| Formula | Case | Method | Remark | Equilibrium defect charge state across the full band gap of InP [e] |
|---|---|---|---|---|
| O vacancy near the Al2O3/In-terminated InP(001) interface | 3.5 Å into the amorphous Al2O3 from interface 1, the upper cation-terminated (001) face of InP against Al2O3, at a site bonded to 3 Al | r²SCAN | one site in one model; shallow levels aren't counted; includes a wider rearrangement of the stack; a lower structure may be missing | 2 |